Simulation summary

DD-PBE0 on HSE06 geometries predicts that a B-on-Si substitution adjacent to a N-on-O antisite defect (B_{Si}–N_{O}) in sinoite (Si₂N₂O) (charge -1, spin 1/2, about C1 symmetry, nucleus: B with 4 N at 1.51 to 1.60 Å, part of the defect, 1.51 Å from the atom with the most spin) has an a_iso(¹¹B) of -24.2 MHz, an A_dip(¹¹B) (A∥ = A_iso + 2A_dip) of 3.06 MHz, a boron-11 quadrupole coupling constant (QCC) of -0.56 MHz and an atomic spin population (Voronoi partitioning) of -0.011 electrons.

HSE predicts that a C-on-B substitution adjacent to an interstitial H atom (C_{B}–Hᵢ) in hexagonal BN (at the measured lattice, charge +1, spin 1/2, about C3v symmetry, nucleus: B with 3 N at 1.44 to 1.47 Å, 2.37 Å from the atom with the most spin, mean of 3 alike) (remark: this charge is never the stable one; in a test radical the isotropic part was over 25% off the all-electron value) has an a_iso(¹¹B) of -2.79 MHz and an A_dip(¹¹B) (A∥ = A_iso + 2A_dip) of 0.75 MHz.